Calculated properties

r2SCAN+U gives chromium jarosite (KCr₃(SO₄)₂(OH)₆) a shear modulus of elasticity of 43.5 GPa, a Young's modulus E of 104 GPa, a transverse contraction ratio of 0.20, a crystal density of 3.12 g cm⁻³, a bulk modulus of 51.0 GPa and a universal anisotropy index (5G_V/GR + KV/KR − 6) of 0.81.
DFT (r2SCAN) gives enargite-type Cu₃SbS₄ a shear modulus of elasticity of 31.3 GPa, a Young's modulus E of 82.6 GPa, a transverse contraction ratio of 0.32, a crystal density of 4.73 g cm⁻³, a bulk modulus of 76.2 GPa and a universal anisotropy index (5G_V/GR + KV/KR − 6) of 0.31. Measurements on Cu3SbS4 (famatinite, I-42m) find a density of 4.687 g/cm³ (299 K, X-ray density).